When a random substitutional alloy of Sr<sub>2</sub>V<sub>0.467</sub>Co<sub>0.533</sub>O<sub>4</sub> (I4/mmm, #139) is calculated with r2SCAN+U (remark: One of its two starts of the spins gave no result, and may have been far lower, so its energies are only upper limits), the mean magnitude of m<sub>s</sub>(Co) inside atomic spheres is 2.93 μ_B and the mean magnitude of m<sub>s</sub>(O) inside atomic spheres is 0.09 μ_B.
When a random alloy of SrV0.75Nb0.25O3 (Pm-3m) is calculated with r2SCAN+U, the mean magnitude of m<sub>s</sub>(V) inside atomic spheres is 1.04 μ_B.
We ran r2SCAN+U on a random alloy of Ni0.5Co0.5TiO3 (R-3) and found that its mean magnitude of m<sub>s</sub>(Co) inside atomic spheres is 2.58 μ_B, its mean magnitude of m<sub>s</sub>(Ni) inside atomic spheres is 1.69 μ_B and its mean magnitude of m<sub>s</sub>(O) inside atomic spheres is 0.05 μ_B.
When a random alloy of Mg0.875Cu0.125O (Fm-3m) is calculated with DFT-r2SCAN, the mean magnitude of m<sub>s</sub>(Cu) inside atomic spheres is 0.66 μ_B.